InAs, (110) film, about 9 Å thick, with Sb for the outermost As by r2SCAN+D4 -> calculated bandgap energy 0.92 eV
(11$\bar{2}$0)-oriented CoCuSi$_{4}$ surface (R$\bar{3}$m, rhombohedral), 3.8 Å film by PBEsol -> avg. NN distance r$_{NN}$ 2.314 Å, vertical distance between the film's topmost and bottommost nuclei 2.312 Å, shortest interatomic distance 2.290 Å
PAsO$_{4}$ (Pnma, orthorhombic), ultrathin sheet, 2 layers by rev-vdW-DF2 -> valence band maximum below the vacuum level 8.90 eV
Si4Ge3C (P-43m) by LAK -> DOS within ~0.4 eV of E$_{F}$ 0.030 states/eV per atom